TaWFe4 (F-43m) / r²SCAN / ε′(633 nm): 4.0 / imaginary part of the relative permittivity at 633 nm: 32
Ca2Ag5Zn4 (Fmmm) / r²SCAN / ε′(633 nm): -17 / imaginary part of the relative permittivity at 633 nm: 10
La2FeAgC (P4/mmm) / r²SCAN / ε′(633 nm): 2.1 / imaginary part of the relative permittivity at 633 nm: 16
CaNb2Rh3 (P4/mmm) / r²SCAN / ε′(633 nm): 2.6 / imaginary part of the relative permittivity at 633 nm: 19
IrPd2Al8 (C2/m) / r²SCAN / ε′(633 nm): -0.69 / imaginary part of the relative permittivity at 633 nm: 23
Mg3Au (P63cm) / r²SCAN / ε′(633 nm): -15 / imaginary part of the relative permittivity at 633 nm: 23
PaHTeBr (R3m) / r2SCAN+rVV10 / ε′(633 nm): 9.8 / imaginary part of the relative permittivity at 633 nm: 1.7
CaY4Au5 (P4/mmm) / r²SCAN / ε′(633 nm): -5.0 / imaginary part of the relative permittivity at 633 nm: 5.6
ThCo2Si2 (I4/mmm) / r²SCAN / ε′(633 nm): 5.9 / imaginary part of the relative permittivity at 633 nm: 13
La8Ge3AsTe4 (R-3m) / r2SCAN+rVV10 / ε′(633 nm): 6.7 / imaginary part of the relative permittivity at 633 nm: 6.8
Sr2Zn3Ga5 (P-4m2) / r²SCAN / ε′(633 nm): -6.9 / imaginary part of the relative permittivity at 633 nm: 24
Mg3Au2Ga (P4/mmm) / r²SCAN / ε′(633 nm): -28 / imaginary part of the relative permittivity at 633 nm: 8.8
HfTi2B6 (P6/mmm) / r²SCAN / ε′(633 nm): 0.41 / imaginary part of the relative permittivity at 633 nm: 23
Mg5Ag (P-62m) / r²SCAN / ε′(633 nm): -36 / imaginary part of the relative permittivity at 633 nm: 18
Sr2Pd9Sn4 (P-3m1) / r²SCAN / ε′(633 nm): -6.9 / imaginary part of the relative permittivity at 633 nm: 9.1
Ca3Pt2P4 (C2/m) / r²SCAN / ε′(633 nm): 8.0 / imaginary part of the relative permittivity at 633 nm: 8.5
HfTi3N2 (P-3m1) / r²SCAN / ε′(633 nm): 3.7 / imaginary part of the relative permittivity at 633 nm: 18
Ca5Cu2Zn (I4/mcm) / r²SCAN / ε′(633 nm): -11 / imaginary part of the relative permittivity at 633 nm: 8.7
LaAc2ThBi4 (P2/m) / r2SCAN+rVV10 / ε′(633 nm): 11 / imaginary part of the relative permittivity at 633 nm: 10
V4WFe5 (P4/mmm) / r²SCAN / ε′(633 nm): 0.96 / imaginary part of the relative permittivity at 633 nm: 18
ZrRh (Pm-3m) / r²SCAN / ε′(633 nm): -2.2 / imaginary part of the relative permittivity at 633 nm: 9.3
PdPt4InGe (P4/mmm) / r²SCAN / ε′(633 nm): -3.7 / imaginary part of the relative permittivity at 633 nm: 22
Zr2Ru3Al (P4/mmm) / r²SCAN / ε′(633 nm): 13 / imaginary part of the relative permittivity at 633 nm: 20
ZrNbB4 (Immm) / r²SCAN / ε′(633 nm): -5.7 / imaginary part of the relative permittivity at 633 nm: 15
Mg7Ga (I4/mmm) / r²SCAN / ε′(633 nm): -31 / imaginary part of the relative permittivity at 633 nm: 12
Ca3AgZn3 (C2/m) / r²SCAN / ε′(633 nm): -12 / imaginary part of the relative permittivity at 633 nm: 9.3
CaRhGa4 (Pmma) / r²SCAN / ε′(633 nm): 5.7 / imaginary part of the relative permittivity at 633 nm: 35
Ni6Sb2P (P-62m) / r²SCAN / ε′(633 nm): -3.9 / imaginary part of the relative permittivity at 633 nm: 23
LaRhP (I41md) / r²SCAN / ε′(633 nm): 7.3 / imaginary part of the relative permittivity at 633 nm: 20
HfMnGa2 (P4/mmm) / r²SCAN / ε′(633 nm): 1.8 / imaginary part of the relative permittivity at 633 nm: 19
Mg2RuIrSn4 (Amm2) / r²SCAN / ε′(633 nm): 7.6 / imaginary part of the relative permittivity at 633 nm: 20
La2Pd4InGe3 (P-4m2) / r²SCAN / ε′(633 nm): -2.9 / imaginary part of the relative permittivity at 633 nm: 14